## MgCd2Hg4Te7 (P1), In substituting for Cd (site 2 of 2), 1 in 4
SCAN+rVV10 results
remark: doubtful: it includes the strain energy of another functional's geometry
substitution energy: 0.6 eV